* AuCu3Zn4 [#123], neutral Cu(Au) defect, 32-atom cell: r2SCAN average outward relaxation of the first-neighbor shell around the defect -0.061 angstrom, maximum change in position of a host atom 0.061 angstrom
* K2NaIrCl6 [#87], neutral v(K) defect, 30-atom cell: r2SCAN average outward relaxation of the first-neighbor shell around the defect 0.033 angstrom, maximum change in position of a host atom 0.138 angstrom
* AuAlS2 [#13], neutral v(Al) defect, 32-atom cell: r2SCAN average outward relaxation of the first-neighbor shell around the defect 0.064 angstrom, maximum change in position of a host atom 0.185 angstrom
* Ti3NbPt12 [#123], neutral v(Ti) defect (site 2 of 2), 32-atom cell: r2SCAN average outward relaxation of the first-neighbor shell around the defect -0.012 angstrom, maximum change in position of a host atom 0.202 angstrom
* WMo3Se7Te [Pm], neutral W-on-Mo antisite (next to 6 Se), 24-atom cell: r2SCAN+rVV10 average outward relaxation of the first-neighbor shell around the defect -0.001 angstrom, maximum change in position of a host atom 0.008 angstrom
* Sc5TeSe5 [#2], neutral v(Se) defect (site 1 of 3), 33-atom cell: r2SCAN average outward relaxation of the first-neighbor shell around the defect 0.253 angstrom, maximum change in position of a host atom 0.265 angstrom
* PbBAsO5 [#144], neutral v(O) defect (site 2 of 5), 24-atom cell: r2SCAN (remark: doubtful: the result may have an error that comes from the set-up or the analysis) average outward relaxation of the first-neighbor shell around the defect 0.423 angstrom
* Ga3AlN2As2 [Pm], neutral N vacancy (next to 2 Al and 2 Ga), 32-atom cell: r2SCAN average outward relaxation of the first-neighbor shell around the defect -0.209 angstrom, maximum change in position of a host atom 1.743 angstrom
* NiAg3In6 [#156], neutral v(Ag) defect (site 3 of 3), 30-atom cell: r2SCAN average outward relaxation of the first-neighbor shell around the defect -0.092 angstrom, maximum change in position of a host atom 0.271 angstrom
* Ba6Pt2Au [#162], neutral v(Pt) defect, 27-atom cell: r2SCAN average outward relaxation of the first-neighbor shell around the defect 0.157 angstrom, maximum change in position of a host atom 0.158 angstrom
* ordered Cd0.75Zn0.25S0.5Te0.5 [#25], neutral v(S) defect (next to 4 Cd), 32-atom cell: r2SCAN average outward relaxation of the first-neighbor shell around the defect -0.161 angstrom, maximum change in position of a host atom 0.999 angstrom
* MgMnBi2S4Br2 [#12], neutral Br(S) defect (3-fold site), 30-atom cell: r2SCAN (remark: not the ground state) average outward relaxation of the first-neighbor shell around the defect 0.187 angstrom, maximum change in position of a host atom 0.236 angstrom
* Mg5Ni3O8 [#166], neutral v(Mg) defect (site 1 of 3), 32-atom cell: r2SCAN average outward relaxation of the first-neighbor shell around the defect 0.083 angstrom, maximum change in position of a host atom 0.163 angstrom
* AgCu3In [#2], neutral v(Cu) defect (site 3 of 4), 30-atom cell: PBEsol average outward relaxation of the first-neighbor shell around the defect -0.020 angstrom, maximum change in position of a host atom 0.089 angstrom
* InBi [I4/m], neutral In-on-Bi antisite, 24-atom cell: r2SCAN average outward relaxation of the first-neighbor shell around the defect -0.034 angstrom, maximum change in position of a host atom 0.139 angstrom
* Mg3Pd2Ag3 [#189], neutral v(Mg) defect, 24-atom cell: r2SCAN average outward relaxation of the first-neighbor shell around the defect -0.043 angstrom, maximum change in position of a host atom 0.076 angstrom